Calculated properties

crystal; case; theory; maximum Hirshfeld spin population on a single Cl atom; Hirshfeld spin population on the methylamido ligand
gaseous VCl3(NHMe)⁻; triplet, anion of: trichloro(methylamido)vanadium; ωB97X-D3(BJ); 0.07; 0.02